HSEsol gives In2TeSe [R3m] a static dielectric constant of 9.9.
r2SCAN+rVV10 predicts that InAl3Sb4 [P-43m] has an average volume per atom of 30.4 Å³/atom.
HSE06 gives Hg2CdS3 [Imm2] an average volume per atom of 25.8 Å³/atom.
r2SCAN+U gives hollandite titania [I4/m] a bulk modulus B0 of 116 GPa. Experiment gives TiO2 (tetragonal) a bulk modulus of 215 GPa (single crystal, adiabatic, ultrasonic).
r2SCAN+rVV10 gives CsBiZnTe3 [Cmcm] a bulk modulus B0 of 22 GPa.
G0W0@r2SCAN predicts that LiSn4Se5 [I4/m] has an inelastic lifetime τ of 2 eV electrons in the G0W0 approximation of 12.4 fs, a single-shot GW inelastic MFP of excited electrons at 2 eV of 6.3 nm, a single-shot GW inelastic MFP of excited electrons at 5 eV of 1.31 nm, a quasihole lifetime at 2 eV from one-shot GW of 6.8 fs and an inelastic mean free path (IMFP) of 2 eV holes from G₀W₀ of 2.7 nm.
r²SCAN gives Ga2Al4O9 [P-3c1] a rigidity modulus of 140 GPa and an E-modulus of 354 GPa.
r2SCAN+rVV10 gives CaBeSn2As4 [I-4] a net spin moment of 0.00 μ_B/atom.
r²SCAN gives Na2CuAs [Cmcm] a D_calc of 3.70 g/cm3, an energy above the convex hull of competing phases of -30 meV/atom and a crystal binding energy relative to isolated atoms of 2.70 eV/atom.
Meep, on r2SCAN predicts that PuFeAl [P-62m] has a 365 nm extinction ratio as a wire-grid polarizer of 28.5 dB and a wire-grid transmittance T at λ = 365 nm of 66 %.
r2SCAN+rVV10 gives CuCdAlTe3 [I-42d] an average volume per atom of 29.4 Å³/atom.
r²SCAN gives a (211) slab of Be2GeSiP4 [I-4] a surface energy of 1.28 J/m^2.
r2SCAN+U with independent particles and r2SCAN+U's gap, where absorption reaches 1 per μm gives HfV2O6 [C2/m] (remark: by direct transitions alone, 0.13 eV above the indirect gap) a photon energy at α = 1 × 10⁴ cm⁻¹ of 1.54 eV.
r²SCAN predicts that BiScSe [Pnma] has a net spin moment of 0.00 μ_B/atom.
r2SCAN, from the Fermi surface gives ScPt2Si [Cmcm] an average plasma frequency of 3.73 eV.
r²SCAN gives gersdorffite (nickel sulfarsenide) [P213] (remark: the magnetic order is undecided) a net spin moment of 0.11 μ_B/atom.